Calculated properties

formula  system  method  remark  free-hole optical mass m_opt [m_e]  intraband plasma frequency [eV]
Ta-doped 2H-MoSe2 (P63/mmc) with 4.17% of Mo sites substituted (6.7×10²⁰ cm⁻³)  bulk layered crystal, periodic array of neutral dopants, at the undoped r2SCAN+rVV10 lattice, no spin-orbit coupling  r²SCAN on r²SCAN+rVV10 geometries  the same calculation in HSE06 missed its lab check; the sampled k-points may miss some valleys  1.08  0.928
In-substituted SiGe (F-43m, Si-site dopant fraction 6.25%, dopant concentration 1.5×10²¹ cm⁻³)  ordered alloy, periodic array of neutral dopants, at the undoped r2SCAN lattice, no spin-orbit coupling  LAK on r²SCAN geometries  the same calculation in HSE06 missed its lab check; the mass is rough, as the band is strongly mixed  0.375  2.32
SiC (polytype 3C, space group F-43m, dopant Ga, Si-site dopant occupancy 6.25%, concentration 3.0×10²¹ cm⁻³)  periodic array of neutral dopants, at the undoped r2SCAN lattice, no spin-orbit coupling  r2SCAN meta-GGA  the same calculation in HSE06 missed its lab check  0.763  2.34
c-Si (Fd-3m) containing 1.5×10²¹ Ga atoms per cm³ on lattice sites (3.12 at.%)  periodic array of neutral dopants, at the undoped r2SCAN lattice, no spin-orbit coupling  r2SCAN meta-GGA  the same calculation in HSE06 missed its lab check  0.389  2.34
4H-SiC (P63mc) doped with boron to 1.0×10²¹ cm⁻³ (2.08% of the silicon sites)  periodic array of neutral dopants, site beside 4 C (hexagonal), at the undoped r2SCAN lattice, site symmetry 3m, no spin-orbit coupling  HSE06 on r²SCAN geometries  this method missed its lab check; another form is close in energy, and other methods may prefer it  0.985  1.19
2H polytype of MoS2 (P63/mmc) with arsenic replacing 6.25% of the sulfur (2.3×10²¹ dopant atoms per cm³)  bulk layered crystal, periodic array of neutral dopants, at the undoped r2SCAN+rVV10 lattice, no spin-orbit coupling  r²SCAN on r²SCAN+rVV10 geometries  the same calculation in HSE06 missed its lab check; the band is ill-defined at some k-points; the mass is rough, as the band is strongly mixed  1.07  1.73
Si3Ge (P-4m2) with In on 2.08% of the Si sites (7.5×10²⁰ cm⁻³)  ordered alloy, periodic array of neutral dopants, site beside 2 Si and 2 Ge, at the undoped r2SCAN lattice, site symmetry mm2, no spin-orbit coupling  LAK on r²SCAN geometries  the same calculation in HSE06 missed its lab check; another form is close in energy, and other methods may prefer it; the mass is rough, as the band is strongly mixed  0.382  1.65
Si-site-doped SiGe (F-43m) with 3.7×10²⁰ Ga atoms per cm³ (1.56% of that sublattice)  ordered alloy, periodic array of neutral dopants, at the undoped r2SCAN lattice, no spin-orbit coupling  TASK on r²SCAN geometries  the same calculation in HSE06 missed its lab check  0.278  1.35
Si (Fd-3m) doped with 1.85 at.% substitutional Al (9.2×10²⁰ cm⁻³)  periodic array of neutral dopants, at the undoped r2SCAN lattice, no spin-orbit coupling  r2SCAN meta-GGA  the same calculation in HSE06 missed its lab check  0.385  1.81
As-doped 2H-WS2 (P63/mmc) with 2.08% of S sites substituted (7.7×10²⁰ cm⁻³)  bulk layered crystal, periodic array of neutral dopants, at the undoped r2SCAN+rVV10 lattice, no spin-orbit coupling  r²SCAN on r²SCAN+rVV10 geometries  the same calculation in HSE06 missed its lab check  0.819  1.14
Si (Fd-3m) doped with 1.56 at.% substitutional Ga (7.7×10²⁰ cm⁻³)  periodic array of neutral dopants, at the undoped r2SCAN lattice, no spin-orbit coupling  HSE06 on r²SCAN geometries  this method missed its lab check  0.369  1.70
2H-MoSe2 (P63/mmc) with Nb on 12.5% of the Mo sites (2.0×10²¹ cm⁻³)  bulk layered crystal, periodic array of neutral dopants, at the undoped r2SCAN+rVV10 lattice, no spin-orbit coupling  TASK on r²SCAN+rVV10 geometries  the same calculation in HSE06 missed its lab check; the sampled k-points may miss some valleys  1.04  1.63